amorphous Ga-Zn oxide (Ga:Zn = 1:1), Zn atom (bonded to 4 O; 3.96 Å from the defect) at interstitial H (charge -1; as H on metal; nearest metals Ga at 1.6 Å, Zn at 2.2 Å, Ga at 2.5 Å, Zn at 2.9 Å and Zn at 3.0 Å)
functional: r²SCAN
remark: not checked against measurements; a learned potential made the glass; usually not the lowest form at this charge; without the cell's charged background, about 0.2 eV higher per unit of positive charge; with the core hole its sign may differ
Zn 1s BE shift (initial state only) vs. mean Zn BE of the defect-free film: -0.79 eV
initial-state contribution to the Zn 1s binding energy shift, referenced to the same atom with no defect present: -0.18 eV

amorphous ternary oxide containing indium and zinc in a mole ratio of 1 to 5, Zn atom (bonded to 4 O; 3.87 Å from the defect) at an O vacancy holding two H (charge 0; as two H on metals; the missing O was bonded to 4 Zn; nearest metals Zn at 1.9 Å, Zn at 1.9 Å, Zn at 2.3 Å, Zn at 2.4 Å and Zn at 3.1 Å)
functional: r²SCAN
remark: not checked against measurements; a learned potential made the glass; with the core hole its sign may differ
Zn 1s BE shift (initial state only) vs. mean Zn BE of the defect-free film: 0.43 eV
initial-state contribution to the Zn 1s binding energy shift, referenced to the same atom with no defect present: -0.04 eV

amorphous In-Ga-Zn oxide (In:Ga:Zn = 1:2:1), Zn atom (bonded to 4 O; 1.57 Å from the defect) at an O vacancy (charge 0; the missing O was bonded to 1 In and 2 Zn; nearest metals Zn at 1.6 Å, In at 1.6 Å, Zn at 1.9 Å, Ga at 3.4 Å and Ga at 3.6 Å)
functional: r²SCAN
remark: not checked against measurements; a learned potential made the glass; with the core hole its sign may differ
Zn 1s BE shift (initial state only) vs. mean Zn BE of the defect-free film: 0.74 eV
initial-state contribution to the Zn 1s binding energy shift, referenced to the same atom with no defect present: 0.74 eV

amorphous ternary oxide containing indium and zinc in a mole ratio of 1 to 2, Zn atom (bonded to 4 O; 3.24 Å from the defect) at an O vacancy (charge +2; the missing O was bonded to 2 In and 2 Zn; nearest metals In at 2.4 Å, Zn at 2.5 Å, Zn at 2.7 Å, In at 2.8 Å and Zn at 2.9 Å)
functional: r²SCAN
remark: not checked against measurements; a learned potential made the glass; includes a lasting rearrangement of the glass; without the cell's charged background, about 0.2 eV higher per unit of positive charge; with the core hole its sign may differ
Zn 1s BE shift (initial state only) vs. mean Zn BE of the defect-free film: 0.00 eV
initial-state contribution to the Zn 1s binding energy shift, referenced to the same atom with no defect present: -0.17 eV